First-principles data

ScMg2Cu in I4/mmm | DFT (r2SCAN) | colour CIELAB (L*): 80 | colour CIELAB (a*): 1 | colour CIELAB (b*): 7 | colour CIELAB (C*): 7
Na<sub>3</sub>PoS<sub>2</sub> in Ibam, #72 | r²SCAN+rVV10 | colour CIELAB (L*): 60 | colour CIELAB (a*): -7 | colour CIELAB (b*): 4 | colour CIELAB (C*): 8